| crystal | symmetry | system | functional | result |
|---|---|---|---|---|
| YZr2Ni2 | I4/mmm | - | PBEsol+DMFT | largest long-lived d-shell local moment in the paramagnetic state 0.042 Bohr magnetons; maximum equal-time d-shell moment 1.055 Bohr magnetons; effective mass enhancement 1.094 |
| TaVN2 | Pmn21 | - | PBEsol+DMFT | largest long-lived d-shell local moment in the paramagnetic state 0.240 Bohr magnetons; maximum equal-time d-shell moment 1.737 Bohr magnetons; effective mass enhancement 1.233 |
| AlMnPtRh | #216 | - | PBEsol+DMFT | largest long-lived d-shell local moment in the paramagnetic state 3.907 Bohr magnetons; maximum equal-time d-shell moment 4.012 Bohr magnetons |
| nickel(II) telluride | #160 | at the lattice parameters of PdTe | PBEsol+DMFT | largest long-lived d-shell local moment in the paramagnetic state 0.127 Bohr magnetons; maximum equal-time d-shell moment 1.012 Bohr magnetons; effective mass enhancement 1.459 |
| HfSi2V2Zr | #107 | - | PBEsol+DMFT | largest long-lived d-shell local moment in the paramagnetic state 0.189 Bohr magnetons; maximum equal-time d-shell moment 1.853 Bohr magnetons; effective mass enhancement 1.193 |
| CRu2 | #58 | - | PBEsol+DMFT | largest long-lived d-shell local moment in the paramagnetic state 0.164 Bohr magnetons; maximum equal-time d-shell moment 1.594 Bohr magnetons; effective mass enhancement 1.231 |
| NbPt2Ti3 | #123 | - | PBEsol+DMFT | largest long-lived d-shell local moment in the paramagnetic state 0.206 Bohr magnetons; maximum equal-time d-shell moment 1.761 Bohr magnetons; effective mass enhancement 1.163 |
| Zr2Mo2CN | P2/m | - | PBEsol+DMFT | largest long-lived d-shell local moment in the paramagnetic state 0.081 Bohr magnetons; maximum equal-time d-shell moment 1.764 Bohr magnetons; effective mass enhancement 1.093 |
| MoP | P-6m2 | -1% biaxial strain in the (11-20) plane | PBEsol+DMFT | largest long-lived d-shell local moment in the paramagnetic state 0.067 Bohr magnetons; maximum equal-time d-shell moment 1.712 Bohr magnetons; effective mass enhancement 1.091 |
| Mn3CuN | P-4m2 | on the lattice of Mn3GaN | PBEsol+DMFT | largest long-lived d-shell local moment in the paramagnetic state 2.253 Bohr magnetons; maximum equal-time d-shell moment 2.853 Bohr magnetons |
| CrCo2In | I4/mmm | - | PBEsol+DMFT | largest long-lived d-shell local moment in the paramagnetic state 3.147 Bohr magnetons; maximum equal-time d-shell moment 3.490 Bohr magnetons |
| HfMoS3Te | #156 | under biaxial strain of -0.8% in the (0001) plane | PBEsol+DMFT | largest long-lived d-shell local moment in the paramagnetic state 0.054 Bohr magnetons; maximum equal-time d-shell moment 1.776 Bohr magnetons; effective mass enhancement 1.021 |